We ran ωB97M-V//ωB97X-D3(BJ) on the gas-phase dissociative electron attachment e⁻ + CFClBr2 → CFBr2 + Cl⁻ (remark: not checked against measurements) and found that its 0 K thermochemical threshold energy is -0.35 eV.
We ran B2GP-PLYP-D3(BJ)//ωB97X-D3(BJ) on the gas-phase ion-pair formation e⁻ + SiMe2(OH) → SiMe(OH)⁺ + CH3⁻ + e⁻ (remark: not checked against measurements) and found that its 0 K thermochemical threshold energy is 10.33 eV.
When the gas-phase dissociative ionization e⁻ + IrCp(C2H4)2 → IrCp(C2H4)⁺ + C2H4 + 2 e⁻ is calculated with ωB97M-V//ωB97X-D3(BJ) (remark: not checked against measurements), the 0 K thermochemical threshold energy is 8.91 eV.
When electron attachment to an isolated RhCl(OH) molecule with dissociation into neutral RhCl and the OH⁻ anion is calculated with PBE0-D3(BJ)//ωB97X-D3(BJ) (remark: not checked against measurements), the 0 K thermochemical threshold energy is 1.40 eV.
We ran B2GP-PLYP-D3(BJ)//ωB97X-D3(BJ) on the gas-phase dissociative electron attachment e⁻ + n-Si4H10 → SiH3SiHSiH2SiH3 + H⁻ (parent molecule: tetrasilane) (remark: not checked against measurements) and found that its 0 K thermochemical threshold energy is 3.04 eV.
We ran r2SCAN-D4//ωB97X-D3(BJ) on the gas-phase dissociative electron attachment e⁻ + GaH2(NHMe) → GaH2⁻ + NHMe (remark: not checked against measurements) and found that its 0 K thermochemical threshold energy is 2.37 eV.
When the gas-phase electron–MoCl3Br2 collision process yielding the MoCl3Br⁺ fragment ion, a neutral Br atom and 2 free electrons is calculated with PBE0-D3(BJ)//ωB97X-D3(BJ) (remark: not checked against measurements), the 0 K thermochemical threshold energy is 9.96 eV.
We ran r2SCAN-D4//ωB97X-D3(BJ) on MoF5⁻ formation from gaseous MoF5(NH2) by electron-induced dipolar dissociation with loss of NH2⁺ (remark: not checked against measurements) and found that its 0 K thermochemical threshold energy is 10.62 eV.
When Cl⁻ production by DEA to gas-phase CHCl2Br with CHClBr as the neutral fragment is calculated with PBE0-D3(BJ)//ωB97X-D3(BJ) (remark: not checked against measurements), the 0 K thermochemical threshold energy is -0.43 eV.
We ran r2SCAN-D4//ωB97X-D3(BJ) on the gas-phase ion-pair formation e⁻ + SiH(NEt2) → SiH⁻ + NEt2⁺ (rearranged) + e⁻ (remark: not checked against measurements) and found that its 0 K thermochemical threshold energy is 7.60 eV.
We ran CCSD(T)//ωB97X-D3(BJ) on the gas-phase dissociative ionization e⁻ + Hf(SH)4 → Hf(SH)3 + SH⁺ + 2 e⁻ (remark: not checked against measurements) and found that its 0 K thermochemical threshold energy is 14.46 eV.
When the ionizing collision of an electron with a free HfHCl molecule producing HfH + Cl⁺ + 2e is calculated with ωB97M-V//ωB97X-D3(BJ) (remark: not checked against measurements; spin-contaminated), the 0 K thermochemical threshold energy is 18.18 eV.
When O⁻ production by DEA to gas-phase HfOI with HfI as the neutral fragment is calculated with PBE0-D3(BJ)//ωB97X-D3(BJ) (remark: not checked against measurements), the 0 K thermochemical threshold energy is 6.31 eV.
We ran PBE0-D3(BJ)//ωB97X-D3(BJ) on the gas-phase ion-pair formation e⁻ + norbornadiene → C7H7⁺ (SMILES C1=CC2C=C[C]1C2) + H⁻ + e⁻ (parent molecule: bicyclo[2.2.1]hepta-2,5-diene) (remark: not checked against measurements) and found that its 0 K thermochemical threshold energy is 11.24 eV.
We ran r2SCAN-D4//ωB97X-D3(BJ) on the gas-phase dissociative electron attachment e⁻ + AlCl(NEtMe) → AlCl⁻ + NEtMe (remark: not checked against measurements) and found that its 0 K thermochemical threshold energy is 1.68 eV.
When the ionizing collision of an electron with a free NiFCl molecule producing NiF + Cl⁺ + 2e is calculated with r2SCAN-D4//ωB97X-D3(BJ) (remark: not checked against measurements; an electronic state is unsure), the 0 K thermochemical threshold energy is 17.55 eV.
When electron attachment to an isolated SiH(OSiH3) molecule with dissociation into neutral SiH and the SiH3O⁻ anion is calculated with ωB97M-V//ωB97X-D3(BJ) (remark: not checked against measurements), the 0 K thermochemical threshold energy is 2.15 eV.
When the gas-phase dissociative electron attachment e⁻ + HfI(NMe2)3 → Hf(NMe2)3⁻ + I is calculated with B2GP-PLYP-D3(BJ)//ωB97X-D3(BJ) (remark: not checked against measurements), the 0 K thermochemical threshold energy is 4.22 eV.
We ran PBE0-D3(BJ)//ωB97X-D3(BJ) on the gas-phase dissociative electron attachment e⁻ + RuClBr → RuBr⁻ + Cl (remark: not checked against measurements) and found that its 0 K thermochemical threshold energy is 2.56 eV.
We ran PBE0-D3(BJ)//ωB97X-D3(BJ) on O⁻ production by DEA to gas-phase TeO2Cl with TeOCl as the neutral fragment (remark: not checked against measurements) and found that its 0 K thermochemical threshold energy is 0.94 eV.
When the gas-phase dissociative ionization e⁻ + Mg(NHMe)2 → Mg(NHMe) + NHMe⁺ (rearranged) + 2 e⁻ is calculated with B2GP-PLYP-D3(BJ)//ωB97X-D3(BJ) (remark: not checked against measurements), the 0 K thermochemical threshold energy is 9.09 eV.
When the gas-phase dissociative ionization e⁻ + BH2(SiMe3) → BH(SiMe3) + H⁺ + 2 e⁻ is calculated with PBE0-D3(BJ)//ωB97X-D3(BJ) (remark: not checked against measurements), the 0 K thermochemical threshold energy is 17.75 eV.
We ran r2SCAN-D4//ωB97X-D3(BJ) on the gas-phase electron–TaO(OH) collision process yielding the Ta(OH)⁺ fragment ion, a neutral O atom and 2 free electrons (remark: not checked against measurements; a ground state's spin is unsure) and found that its 0 K thermochemical threshold energy is 15.08 eV.
We ran B2GP-PLYP-D3(BJ)//ωB97X-D3(BJ) on the gas-phase ion-pair formation e⁻ + SnHMe3 → SnHMe2⁺ + CH3⁻ + e⁻ (remark: not checked against measurements) and found that its 0 K thermochemical threshold energy is 9.59 eV.